DFT results

Formula & Symmetry & Case & Functional & Remark & Result \\
\hline
monoclinic HfO2 & #14 & Ta–N complex (TaHf–NO), O site surrounded by 3 Hf atoms averaging 2.08 Å away, m_tot(q = +3) = 1 μB, m_tot(q = +2) = 0 μB, q = +2 not in its ground-state configuration & HISS & one charge is never the lowest (negative U); the pair isn't bound at some charges; such values missed their lab check & Franck–Condon shift d_FC in charge state +3, from the geometry of charge state +2 1.41 eV; Huang-Rhys parameter for charge state +3, from the relaxed geometry of charge state +2 37; effective mode energy in charge state +3, one-dimensional +3/+2 configuration coordinate 33 meV; Franck–Condon shift d_FC in charge state +2, from the geometry of charge state +3 1.38 eV; Huang-Rhys parameter for charge state +2, from the relaxed geometry of charge state +3 37; effective mode energy in charge state +2, one-dimensional +3/+2 configuration coordinate 33 meV \\
reaction Ir(MeCp)(chd)* → Ir(chd)* + (MeCp)* on Ir(211) precovered with 7.7 O per nm² & - & 1.82 nm² cell, chd: 1,3-cyclohexadiene & rev-vdW-DF2 & - & TS Ir···C distance (bond cleavage) 2.35 Å; magnitude of the imaginary vibrational wavenumber at the saddle point, slab kept rigid 15 1/cm; q_ads(TS), net Bader charge 0.50 e; ZPE correction to E_a,fwd -0.01 eV \\
(111) SrF2 surface & - & reaction Sr(TMEDA)* + 2 F* → Sr vacancy + SrF2(TMEDA)(g) (TMEDA = tetramethylethylenediamine) at a top Sr atom (originally bonded to 7 F), 1.29 nm^2 surface supercell & ωB97M-V//r2SCAN+rVV10 & not checked against measurements & etch product desorption energy 6.33 eV \\
reconstructed F-terminated amorphous SiO2 & - & one impact of a neutral 5 eV F atom, projectile launched perpendicular to the surface, aimed to miss fluorine 1.4 Å deep by 0.56 Å and silicon 2.3 Å deep by 0.92 Å, 0 K substrate, depths taken from the highest host atom, negative above it & r2SCAN molecular dynamics & one trajectory, not a mean; a learned potential made the glass & instantaneous penetration depth of the projectile at 1.3 fs -1.40 Å; instantaneous penetration depth of the projectile at 10.1 fs -0.77 Å; instantaneous penetration depth of the projectile at 19 fs -0.15 Å; instantaneous penetration depth of the projectile at 23.7 fs 0.11 Å; instantaneous penetration depth of the projectile at 37.5 fs 0.37 Å; instantaneous penetration depth of the projectile at 58.8 fs 0.80 Å \\
GaAs & - & Ag interstitial (Ag_i), most stable geometry for each charge state & DFT (r2SCAN) & - & elastic dipole P at charge +1, Fermi level at the valence band maximum, with P_ij = P δ_ij (positive for expansion of the host) 8.2 eV \\
clean hexagonal 4H-SiC(11-20) & - & surface C atom (bonded to 3 Si, and to Ga of the adsorbate; level with the adsorbate-free surface's top heavy atom) beside reacted GaMe3 (split into C2H6Ga (on C) and CH3 (on Si)), areal coverage of 0.93 per square nanometer & HSE06 ΔSCF on r2SCAN+rVV10 geometries & its lab check passed, but had no case like this; other products may be lower & C 1s core-level binding energy (CLBE, from the surface's pre-adsorption vacuum level, aligned to one measured peak) 288.22 eV; XPS chemical shift of C 1s from the substrate component 0.33 eV \\
monoclinic ZrO2 & - & Nb–C complex (NbZr–CO), charge 0, spin 1/2, on the O site with 4 Zr at a mean 2.21 Å, about C1 symmetry, nucleus: Nb with 6 O at 1.94 to 2.33 Å and 1 C at 2.01 Å, part of the defect, 2.01 Å from the atom with the most spin & PBEsol on HSE06 geometries & this charge is never the stable one & spin density integrated over the atom's Voronoi cell -0.002 electrons \\
otherwise H-saturated Si(110) surface & - & loss peak (mostly the Si-H stretch of SiH bonded to three Si; the lower in wavenumber of 2 such) in the infrared difference spectrum (after less before, reacting groups only, field normal to the surface, 20 cm-1 line width) of the step SiCl4(g) → SiCl3* + Cl* (at two bonded surface atoms (bare Si and bare Si)), supercell cross-section 1.3 nm² & r2SCAN+rVV10 & not checked against measurements; the product may have lower forms & decrease in IR intensity per cell (single-line equivalent, matched by peak height) 19 km/mol \\
aqueous conversion of [Mn(C6H5O7)(OH)(H2O)4]²⁻ (distorted octahedral, sextet, ligand bound by 1 carboxyl O, protonated at alcohol O) to [Mn(C6H5O7)(OH)]²⁻ (tetrahedral, sextet, ligand bound by 1 alcohol OH and 2 carboxyl O, protonated at coordinated alcohol O) & - & balanced by liquid water; ligand, in any protonation state: citrate & r2SCAN-D4/SMD//B3LYP-D4 with no outer waters & not checked against measurements & standard Gibbs energy change (ΔG°, 25 °C) -24.3 kJ/mol \\
HfSiO4 & #141 & Pt interstitial (Pt_i) & DFT (r2SCAN) & - & QTAIM charge of the Pt atom with the defect in the -4 charge state -1.82 e \\
Si3H8 adsorbed on Si-terminated Mo3Si(110) precovered with 7.4 Br per nm² & - & 1.35 nm² cell & RPBE//rev-vdW-DF2 & a rough estimate, and no saddle & energy for the molecule to squeeze through the adlayer, with the gas-phase molecule as zero 2.41 eV \\
corundum (Al2O3) & - & Bi on Al's site, charge -1, spin 1/2, about C3 symmetry, nucleus: Al with 6 O at 1.88 to 1.99 Å, 3.2 Å from the atom with the most spin & hybrid DFT (HSE06) & - & quadrupole coupling constant C_Q(²⁷Al) 2.25 MHz; quadrupole asymmetry parameter 0.00; spin density integrated over the atom's Voronoi cell 0.030 electrons; atomic p spin population ρ_p (PAW sphere) 0.001 electrons; N_d↑ − N_d↓ in the atom's PAW sphere 0.002 electrons \\
a single Al adatom at a B step (with a triangular microfacet) of Zn(0001) & - & - & transition-state theory on r2SCAN+rVV10 & this method missed its lab check on barriers; the adatom is metastable, as it's lower once it enters or rearranges the surface; the saddle is unconfirmed & hopping rate per path for step descent at 25 °C 1.9e+07 s⁻¹; hopping rate per path for step descent at 100 °C 2.2e+08 s⁻¹; hopping rate per path for step descent at 250 °C 3.6e+09 s⁻¹; hopping rate per path for step descent at 400 °C 1.7e+10 s⁻¹ \\
bare wurtzite ZnO(10-10) & - & ordered monolayer of the amine C4H11N (R-NH2 → RNH2*, R = butyl), 3.98 molecules per nm², 2 per cell & BEEF-vdW on rev-vdW-DF2 geometries & not checked against measurements & ΔE_rxn per molecule (vs uncoated surface + gas, negative if favourable) -1.26 eV \\
Mo(110) with no preadsorbed species & - & band of the C-H stretch of CH3 bonded to C (the higher in wavenumber of 2 such; 2 modes per cell) at the reacting site after the step SiH3(NiPr2) → SiH3* + NiPr2*, supercell cross-section 1.1 nm² & DFT-PBEsol & the product may have lower forms & average interatomic distance in the bonds that stretch 1.104 Å \\
hexagonal GeO2 & - & Mg at the Ge position (MgGe), charge -1, spin 1/2, about C2 symmetry, nucleus: Ge with 4 O at 1.74 to 1.76 Å, 1.74 Å from the atom with the most spin, mean of 2 alike & hybrid DFT (HSE06) & the isotropic part lacks core polarization & smallest-magnitude principal value of the ⁷³Ge hyperfine tensor 14.8 MHz; principal HFCC A(⁷³Ge), intermediate in magnitude 15.3 MHz; largest-magnitude principal value of the ⁷³Ge hyperfine tensor 15.6 MHz \\